DFT results

## O vacancy with added N near the Al2O3/Al0.25Ga0.75N(0001) interface, Al2O3/Al0.25Ga0.75N interface #1 (Ga-polar, (0001)), 0.8 Å on the amorphous Al2O3 side
HSE06 results
remark: one site in one model; the glass itself may hold the carrier; this method missed its lab check
transition level above valence band of Al0.25Ga0.75N (+2/+1): 0.58 eV

## Al vacancy near the SiO2/polar-Al0.25Ga0.75N interfaces, 5.9 Å into the Al0.25Ga0.75N from interface 1, the metal face, (0001), of Al0.25Ga0.75N against SiO2, site bonded to 4 N
HSE06 results
remark: one site in one model; a metastable level; the defect moves or rebonds away from this site; not converged with the cell's size; an unsure charge correction; this method missed its lab check
transition level above valence band of Al0.25Ga0.75N (+3/+2): 1.12 eV
transition level below conduction band of Al0.25Ga0.75N (+3/+2): 2.60 eV
transition level above valence band of amorphous SiO2 (+3/+2): 2.02 eV
transition level below conduction band of amorphous SiO2 (+3/+2): 5.46 eV

## a Ga dangling bond (backed by three N) with Mg in place of the Ga near the interface of Si3N4 on the polar faces of Al0.25Ga0.75N, 0.6 Å into the Al0.25Ga0.75N from interface 1, the metal face, (0001), of Al0.25Ga0.75N against Si3N4
HISS results
remark: one site in one model; a metastable level in HSE06; the same calculation in HSE06 missed its lab check
transition level above valence band of Al0.25Ga0.75N (0/-1): 4.26 eV